| Formula | Symmetry | Case | lab value | Method | Result |
|---|---|---|---|---|---|
| Nb₂Cu | I4/mcm, tetragonal | - | - | PBEsol | optical reflectance for 589 nm light 61.34 %; optical constant n at 589 nm 2.929; extinction coefficient at 589 nm 3.856; optical constant n at 193 nm 1.104; extinction coefficient at 193 nm 2.091 |
| ZrS₃ (zirconium trisulfide) | P2₁/m, monoclinic | +2.25% shear strain between [001] and [010] | unstrained ZrS3 (ZrSe3 type, P21/m): smallest direct gap = 2.57 eV (single crystal, E perpendicular to b, optical absorption) | SCAN+rVV10 | computed minimum direct band gap 1.506 eV |